Simulation summary

r2SCAN predicts that LiSn [R-3m, rhombohedral] has a total magnetic moment per atom of 0.0 μB per atom. r2SCAN predicts that Sr3Al5P [P2_1/m, monoclinic] has a volume per atom of 26 A^3/atom. r2SCAN gives MoNi [P4/nmm, tetragonal] a total magnetic moment per atom of 0.0 μB per atom. HSE06+D3 predicts that ZnSn2Sb2 [I4_1/amd, tetragonal] has a volume per atom of 31 A^3/atom. PBEsol predicts that CrMn2SiC [Cmcm, orthorhombic] has a K0 of 247 GPa. r2SCAN gives LiGdHfO4 [P4/nmm, tetragonal] a total magnetic moment per atom of 0.0 μB per atom. HSE06 predicts that LiCrS2 [P6_3mc, hexagonal] has a computed direct band gap of 2.69 eV. r2SCAN+rVV10 gives BaWC2 [P1, triclinic] (remark: the magnetic order is undecided) a total magnetic moment per atom of 0.0 μB per atom. r2SCAN predicts that Fe2PdSn [P21/m] (remark: the magnetic order is undecided) has a total magnetic moment per atom of 1.4 μB per atom. r2SCAN gives NiPd2Zn [P4/mmm] a shear modulus G of 47 GPa and a modulus of elasticity of 128 GPa. r2SCAN predicts that RaMn2N2 [I4/m, tetragonal] has a formation energy from the elements of -0.5 eV per atom. r2SCAN+rVV10 predicts that CsTl2Fe3O6 [P321, trigonal] has a maximum local magnetic moment of 3.49 μB, a magnetization of 0.00 T and an energetic preference for ferromagnetism over the lowest-lying alternative ordering of -468 meV per magnetic atom. r2SCAN predicts that Zn3MnVN4 [P-421m] has a formation energy from the elements of -0.4 eV per atom. r2SCAN gives InSi [P-43n, cubic] a volume per atom of 23 A^3/atom. r2SCAN+rVV10 gives Al2NbVTe6 [P1] a volume per atom of 29 A^3/atom. r2SCAN predicts that VCr3Ni3 [P-6m2, hexagonal] (remark: the magnetic order is undecided) has a total magnetic moment per atom of 0.0 μB per atom. r2SCAN gives Ca2RhSi [Cc, monoclinic] a total magnetic moment per atom of 0.0 μB per atom. r2SCAN predicts that SrIn2ZrN4 [P-3m1, trigonal] has a formation energy from the elements of -0.8 eV per atom. r2SCAN+rVV10 predicts that Ga2Sn2O3 [P-3] has a density of 5.88 g/cm³, an energy above the convex hull of competing phases of 75 meV per atom, a cohesive energy (E_coh) of 4.54 eV per atom and a D(EF) of 0.10 per eV per atom. r2SCAN+rVV10 gives CuAu2TiSe4 [P-42m, tetragonal] a total magnetic moment per atom of 0.0 μB per atom. r2SCAN+rVV10 predicts that Mg5P2Te2 [R-3m] has a computed band-gap energy of 1.4 eV. r2SCAN gives CaLa2MoO6 [P21/c] a density of 6.06 g/cm³, an energy above the convex hull of competing phases of 44 meV per atom and a cohesive energy (E_coh) of 6.41 eV per atom. HSE06 gives LiAgSn2F10·2H2O [P1, triclinic] a computed direct band gap of 4.30 eV and a computed fundamental gap including spin–orbit effects of 4.23 eV. PBEsol gives LiVCo2 [Fm-3m, cubic] a K0 of 187 GPa. r2SCAN+U predicts that Mo2O3 [Ia-3] has a total magnetic moment per atom of 0.0 μB per atom. diffusion Monte Carlo on cohesion (with LDA's fixed nodes, against r2SCAN) gives YSc(BO3)2 [R-3] a DMC correction to the cohesive energy of 0.03 eV per atom. HSE06 with spin-orbit coupling, spins along c gives NiAs-type NiSe (spins: c) a HSE06+SOC band gap of 1.08 eV. r2SCAN gives Fe4AlGeSi4 [P4/mmm, tetragonal] a formation energy from the elements of -0.2 eV per atom. r2SCAN with spin-orbit coupling in second variation predicts that WFe [Pm-3m, cubic] has an orbital contribution μL to the moment of the most magnetic atom in r²SCAN of 0.117 μB. r2SCAN predicts that MgSiO3 [Fmmm, orthorhombic] has a total magnetic moment per atom of 0.0 μB per atom. r2SCAN+rVV10 gives V3PdSb3 [C2, monoclinic] a formation energy from the elements of -0.2 eV per atom. r2SCAN gives NiMnTi2N4 [P4/mmm, tetragonal] a formation energy from the elements of -1.1 eV per atom.